BaMgAg<sub>2</sub>Zn (Imm2) | optB88-vdW | calculated E<sub>g</sub> 0.00 eV
Sr<sub>3</sub>BPO<sub>3</sub> (P6<sub>3</sub>/mmc) | BLYP+D3(BJ) | calculated E<sub>g</sub> 2.20 eV